optPBE-vdW gives Sc<sub>2</sub>Pd<sub>2</sub>Sn in P4/mbm, #127 a density of states within about 0.4 eV of the Fermi level of 0.603 states/eV per atom.
HSE06 gives a neutral Zn vacancy defect (Vac<sub>Zn</sub>) (site 3 of 3) in Ba<sub>2</sub>Pt<sub>3</sub>PdZn<sub>4</sub> in P-4m2, #115 (30-atom cell) a density of states within about 0.4 eV of the Fermi level of 0.245 states/eV per atom.
r2SCAN predicts that a Cl-on-S substitution (Cl<sub>S</sub>) in ordered Ti<sub>2</sub>CS<sub>0.5</sub>Se<sub>0.5</sub> in P-6m2, #187 (1 in 4) has a density of states within about 0.4 eV of the Fermi level of 0.351 states/eV per atom.
LDA gives a neutral Ca vacancy defect (Vac<sub>Ca</sub>) (site 2 of 2) in Ca<sub>3</sub>Pt<sub>4</sub>Ga<sub>4</sub> in I-42m, #121 (33-atom cell) a density of states within about 0.4 eV of the Fermi level of 0.404 states/eV per atom.